We ran r²SCAN+rVV10 on HgCdTeSe in I212121 and found that its density is 6.84 g/cm³, its energy above competing phases is 46 meV/atom and its cohesive energy is 2.22 eV/atom.
When La1 O1 P1 Zn1 in P4/nmm is calculated with r²SCAN+rVV10, the density is 5.84 g/cm³, the energy above competing phases is -114 meV/atom and the cohesive energy is 5.18 eV/atom.
We ran DFT-r2SCAN on Ti3NbC4 in Cmmm and found that its density is 5.66 g/cm³, its energy above competing phases is 1 meV/atom, its cohesive energy is 7.29 eV/atom and its states at Fermi level is 0.23 per eV per atom.
When Fe2 Si2 Th1 in I4/mmm is calculated with r²SCAN+rVV10, the density is 8.33 g/cm³, the energy above competing phases is -37 meV/atom, the cohesive energy is 5.72 eV/atom and the states at Fermi level is 0.53 per eV per atom.
When V6Cr5Al in Immm is calculated with DFT-r2SCAN, the density is 6.35 g/cm³, the energy above competing phases is 66 meV/atom, the cohesive energy is 4.11 eV/atom and the states at Fermi level is 0.90 per eV per atom.
We ran DFT-r2SCAN on Mn2FeGa in Imm2 and found that its density is 7.51 g/cm³, its energy above competing phases is 36 meV/atom, its cohesive energy is 3.61 eV/atom and its states at Fermi level is 0.45 per eV per atom.
When Ca1 Sn5 Sr2 in Cmcm is calculated with DFT-r2SCAN, the density is 5.50 g/cm³, the energy above competing phases is 36 meV/atom, the cohesive energy is 3.35 eV/atom and the states at Fermi level is 0.38 per eV per atom.
When Au4 Mn1 Pd15 in P4/mmm is calculated with DFT-r2SCAN, the density is 13.14 g/cm³, the energy above competing phases is -1 meV/atom, the cohesive energy is 4.05 eV/atom and the states at Fermi level is 0.93 per eV per atom.